Calculated properties

Crystal & Space group & System & Functional & Remark & Result \\
\hline
the reaction Al(acac)Cl* → AlCl* + acac* on Al/Ni-terminated NiAl(110) & - & acac: acetylacetonate & optB88-vdW//rev-vdW-DF2 & the same calculation in rev-vdW-DF2 missed its lab check & energy barrier for the surface reaction from the adsorbed initial state 1.64 eV \\
amorphous oxide with a metal composition of In:Ga:Zn = 1:3:2 & - & Zn atom (neighbours O at 2.02, 2.08, 2.19 and 2.40 Å; H at 1.58 Å; nearest metal Zn at 2.81 Å; 1.58 Å from the defect) at interstitial H (charge -1; as H on metal; nearest metals Zn at 1.6 Å, Ga at 2.2 Å, Zn at 2.7 Å, Ga at 2.9 Å and In at 3.0 Å) & r²SCAN & such values missed their lab check; a learned potential made the glass; usually not the lowest form at this charge & ⁶⁷Zn quadrupolar coupling constant C_Q -34.7 MHz; electric field gradient asymmetry parameter 0.82 \\
SiCl$_{3}$CH$_{3}$ adsorbed on the Si-terminated (112) surface of tetragonal WSi$_{2}$ & - & - & rev-vdW-DF2 & - & carbon–hydrogen bond length in the adsorbate 1.10 Å; carbon–silicon bond length in the adsorbate 1.85 Å; largest Si-Cl bond length inside the adsorbate 2.06 Å \\
SiHCl3 adsorbed on amorphous Si3N4 with 4.3 NH2 and 4.3 NH per nm² & - & coverage 0.86 per nm², intact & ωB97M-V//r2SCAN+rVV10 & not checked against measurements; one small patch, and a learned potential made the glass; the surface is metastable, as it has a lower form & electronic adsorption energy ΔE$_{ads}$, exothermic negative -0.84 eV \\
w-InN & - & B interstitial & DD-RSH-CAM & - & d$_{NN}$(B–N) at q = +3 1.50 Å \\
amorphous oxide with a metal composition of In:Ga:Zn = 2:1:2 & - & O atom (bonded to 2 In and 1 Zn; 3.67 Å from the defect) at interstitial H (charge -1; as a hydroxyl; nearest metals Zn at 2.3 Å, Zn at 2.4 Å, In at 2.5 Å, In at 2.7 Å and In at 3.3 Å) & LAK on r2SCAN geometries & such values missed their lab check; a learned potential made the glass; metals trap two of the electrons, and in HSE06 such forms are almost never as stable as charge +1; includes a lasting rearrangement of the glass & C_Q(¹⁷O) 3.31 MHz \\
gas-phase oxidative addition IrCp(CO) + H2O → IrHCp(OH)(CO) & - & - & ωB97M-V//ωB97X-D3(BJ) & this method missed its lab check on activation energies; strong spin-orbit coupling is left out & activation enthalpy at 298 K relative to the separated reactants on the singlet surface -27.0 kJ/mol \\
(001)-oriented Si with an otherwise Cl-saturated 2×1 surface reconstruction & - & reaction SiH3CH3(g) → SiH3* + CH3* (dissociative adsorption) at the two atoms of one dimer (bare Si and bare Si), in-plane supercell area of 2.36 nm² & RPBE//r2SCAN+rVV10 & r2SCAN+rVV10 missed its lab check on barriers; a higher saddle may lie on the way & barrier height ΔE‡ referenced to the adsorbed reactant state 1.42 eV; E$_{TS}$ relative to the separated reactants 1.39 eV; reverse barrier 2.96 eV \\
carbon-doped oxide (SiCOH) with one CH3 for every three Si (amorphous Si$_{30}$C$_{10}$O$_{55}$H$_{30}$ model) & - & reaction Si-O + HCl → Si-Cl + H-O of one molecule with one Si-O bond, a single typical 1.62 Å bond between the attacked Si (bound to 4 O) and the leaving O (bound to 2 Si, bond angle 132°) & r2SCAN on r2SCAN+rVV10 geometries & barely checked against measurements; the glass is a bond-switching model; probably about 0.2 eV too low, to judge by coupled cluster on molecules; the highest of 2 saddles & energy of the activated complex relative to the free gas and the bare glass 1.71 eV; activation energy E$_{a}$ from the lowest-energy pre-reaction state at the bond 1.85 eV \\
Ruddlesden-Popper Sr$_{3}$Ti$_{2}$O$_{7}$ with 2 Sr replaced by Pb per 2 formula units & - & lowest arrangement found, stress-free, space group P-1, the ideal Ruddlesden-Popper cell's axes a ≤ b & PBEsol on r2SCAN+rVV10 geometries & not checked against measurements & mean Sr Born charge Z* parallel to a 2.53 e; average Born dynamical charge of Sr along b 2.55 e; mean Z*$_{cc}$(Sr) 2.65 e; mean Pb Born charge Z* parallel to a 3.27 e; average Born dynamical charge of Pb along b 3.19 e; mean Z*$_{cc}$(Pb) 3.66 e \\
gas-phase negative ion formation via e⁻ + InH$_{2}$(AsH$_{3}$) → InH(AsH$_{3}$) + H⁻ & - & - & r2SCAN-D4//ωB97X-D3(BJ) & not checked against measurements & reaction threshold energy from thermochemistry at 0 K 0.98 eV \\
reaction Al(dmap)Cl* → AlCl* + dmap* on Al-terminated θ-CuAl2(001) & - & dmap: 1-dimethylamino-2-propoxide & RPBE//rev-vdW-DF2 & this method puts whole depositions too far uphill & reaction energy with each species adsorbed separately 0.66 eV \\
Ga,F-codoped t-Hf$_{0.5}$Zr$_{0.5}$O$_{2}$ (P42/nmc) with 3.12% Ga on the cation sublattice and 1.56% F on the anion sublattice & - & fully relaxed, single Zr$_{16}$Hf$_{15}$GaO$_{63}$F SQS & r²SCAN & the same calculation in r2SCAN+rVV10 missed its lab check; the tetragonal cell has distorted in this method & total energy relative to the ferroelectric orthorhombic phase (Pca21) 38.7 meV per formula unit \\
SO$_{2}$-adsorbed α-cristobalite SiO$_{2}$ (101) surface, 4.9 single silanol groups/nm² & - & intact molecule, surface coverage 0.61 nm^-2 & r2SCAN+rVV10 & - & min. d(H···O), H-bond with surface O-H as the donor 1.95 Å; largest S-O bond length change upon adsorption 0.007 Å \\
clean Si$_{0.5}$Ge$_{0.5}$(001)-(2×1), coherently strained to the Si lattice constant (−2.0%) & - & reaction AsH3(g) → AsH2* + H* (dissociative adsorption) at the two atoms of one dimer (bare Si and bare Si), A = 2.36 nm² per surface cell & RPBE//r2SCAN+rVV10 & not checked against measurements; one random arrangement of the alloy & E$_{ads}$ before reaction (negative = bound) -0.43 eV; reaction energy with the separated reactants as the zero of energy, to the product -1.73 eV \\
clean TiN(100) surface & - & bis(ethylcyclopentadienyl)ruthenium adsorbed on a full inhibitor layer of butyltrihydroxysilane (bound by Si(nBu)(OH)3 → SiC4H11O3* + ½ H2; 5.6 per nm²), less one molecule per cell,, A = 1.78 nm² per cell & optB88-vdW//r2SCAN+rVV10 & not checked against measurements & molecular ΔE$_{ads}$ (negative for binding) -0.86 eV \\
Y- and F-doped o-HfO$_{2}$ (Pca2₁), Y on 6.25% of cation sites and F on 3.12% of anion sites & - & zero stress, one Hf$_{30}$Y$_{2}$O$_{62}$F$_{2}$ SQS supercell, coherent switching, oxygen moving across the cation planes, Pbcm pathway & r²SCAN & the same calculation in r2SCAN+rVV10 missed its lab check; real films switch at far lower fields & forward intrinsic coercive field (maximum-slope estimate from the switching path) 18.0 MV/cm; intrinsic coercive field from max. dE/dP along the path, backward switching 18.0 MV/cm \\
MoBr_ads → Mo_ads + Br_ads on tetragonal-phase MoSi$_{2}$(112), Si-terminated & - & - & r2SCAN+rVV10//rev-vdW-DF2 & this method puts whole depositions too far uphill & reaction energy with each species adsorbed separately 0.70 eV \\
gaseous SnMe(SiH3)⁻ & - & doublet, anion of: methyl(silyl)tin & ωB97X-D3(BJ) & - & distance between the tin and carbon atoms 2.241 Å; distance between the tin and silicon atoms 2.599 Å; angle C-Sn-Si 90 deg \\
gas-phase reaction BCl3 + H2S → BCl2(SH) + HCl & - & - & PBE0-D3(BJ) & not checked against measurements; the barrier from the reactants' complex may be much higher & single-step enthalpy barrier at 298 K from separated reactants 66.1 kJ/mol; ΔS‡ (298 K, 1 bar), one step, relative to separated reactants -141 J/(mol K) \\
aqueous species Ga(C$_{6}$H$_{5}$N$_{3}$)(H$_{2}$O)$_{5}$³⁺ & - & octahedral, singlet, ligand bound by 1 ring N, protonated at ring N; ligand, in any protonation state: benzotriazole & ωB97M-V/SMD//B3LYP-D4 with 12 explicit outer waters & - & total IAO charge of the explicit outer hydration shell 0.88 e \\
InGaZnO$_{4}$ in a low-density amorphous state at 5.53 g/cm³ & - & O atom (neighbours Ga at 1.89 Å (which has 5 O), In at 2.08 Å (6 O), In at 2.20 Å (6 O)), melt-quench model no. 1, without defects, 1 eV smearing, energy calibration from the experimental ZnO peak position & LAK with a full core hole on r2SCAN geometries & such values missed their lab check; a learned potential made the glass & E$_{onset}$ (O K-edge, σ = 0.25 Mb) 531.09 eV; center of gravity of the O K-edge absorption from 528 to 548 eV 538.34 eV; 1st peak energy in O K-XANES (of 5 peaks) 532.8 eV; absorption peak position E$_{peak}$ at the O K edge (peak 2 of 5) 534.1 eV; O K-edge photoabsorption peak location (no. 3 of 5) 538.6 eV; position of the 4th of 5 absorption peaks at the O K edge 540.5 eV \\
ML GeS (structure type: SnS) & - & at -2% strain along the zigzag axis with the other axis held, in a form with the cell's two metals shifted opposite ways, on the polar form's lattice & LDA & not checked against measurements & energy relative to the polar phase 82.98 meV per 4-atom cell \\
pair of neutral Cu and Br atoms in vacuum & - & lowest-energy state found, classical scattering from the repulsive branch, Cu incident on Br at rest, as a function of laboratory energy & scalar-relativistic r2SCAN & not checked against measurements & nuclear stopping cross section per target atom at a projectile energy of 180 eV 321 eV Å²; nuclear stopping cross section per target atom at a projectile energy of 539 eV 620 eV Å²; nuclear stopping cross section per target atom at a projectile energy of 1795 eV 1170 eV Å²; nuclear stopping cross section per target atom at a projectile energy of 5386 eV 1800 eV Å² \\
Ti$_{6}$O & P-31m & cell and coordinates from the r²SCAN meta-GGA & PBEsol + Boltzmann transport with a constant relaxation time & the same calculation in r2SCAN missed its lab check on Hall coefficients for a constant mean free path; the mean Hall coefficient's sign depends on the scattering that is assumed; so anisotropic that a polycrystal's value can lie far from the mean & ordinary R$_{H}$ at 295 K (H ∥ a, low-field limit, negative if electron-like) -1.83 ×10⁻¹⁰ m³/C; R$_{H}$ (ordinary, B → 0, B ∥ c, T = 295 K, negative if electron-like) -0.532 ×10⁻¹⁰ m³/C; direction-averaged ordinary low-field Hall coefficient R$_{H}$ at 295 K (negative for electrons) -1.40 ×10⁻¹⁰ m³/C \\
amorphous oxide with a metal composition of In:Ga:Zn = 1:3:6 & - & Zn atom (with a share of the trapped electrons; neighbours O at 1.95, 2.02 and 2.27 Å; nearest metal In at 2.60 Å; 3.53 Å from the defect) at interstitial H (charge -1; as a hydroxyl; nearest metals Zn at 2.4 Å, Zn at 2.5 Å, Zn at 2.6 Å, Ga at 2.6 Å and Zn at 3.0 Å) & r²SCAN & a learned potential made the glass; metals trap two of the electrons, and in HSE06 such forms are almost never as stable as charge +1; includes a lasting rearrangement of the glass & increase in s-electron count within the atomic sphere relative to the same atom without the defect 0.07 \\
TiAl3 & I4/mmm & Cu migration by the vacancy mechanism, on Al's site, paired with a vacancy of Al & optB86b-vdW on r2SCAN geometries & the same calculation in r2SCAN missed its lab check & activation energy of diffusion at a fixed vacancy concentration 1.01 eV \\
rutile (TiO$_{2}$) & - & Cu-for-Ti substitution, charge -2, spin 1/2, about C2h symmetry, nucleus: Ti with 6 O at 1.85 to 2.12 Å, 3.44 Å from the atom with the most spin, mean of 2 alike & DD-PBE0 on HSE06 geometries & - & local spin population from Voronoi analysis 0.010 electrons \\
(40-45)[1-210] symmetric tilt grain boundary in hcp Ru & - & - & r²SCAN & not checked against measurements & work of separation per unit area 4.88 J m-2 \\
clean Cu(111) & - & reaction MoCl5 → MoCl5* (between the inhibitors) at a full inhibitor layer of acetic acid (bound by AcOH → C2H3O2* + ½ H2; 6.7 per nm²), less one molecule per cell,, A = 1.48 nm² per cell & r2SCAN+rVV10 & not checked against measurements; the adsorbed precursor is ionized, so this holds only at about one per cell; the inhibitors move aside, over an unknown barrier; the top may be a constrained point on the way into the layer & transition-state energy relative to the adsorbed state 0.19 eV \\
Al$_{3}$Ir & P6$_{3}$/mmc & cell and coordinates from the r²SCAN meta-GGA & HSE06 + Boltzmann transport with a constant mean free path & not checked against measurements & orbital magnetoresistance with the field perpendicular to the current (three-axis average, field × mean free path = 100 T nm) 0.41 %; orbital magnetoresistance with the field perpendicular to the current (three-axis average, field × mean free path = 1000 T nm) 25 %; orbital magnetoresistance with field parallel to current (average of three axes, B times mean free path = 100 T nm) 0.077 %; orbital magnetoresistance with field parallel to current (average of three axes, B times mean free path = 1000 T nm) 2.6 % \\
gas-phase reaction HBr → Br + H & - & - & ωB97M-V//PBE0-D3(BJ) & not checked against measurements & reaction enthalpy at 298 K 355.1 kJ/mol \\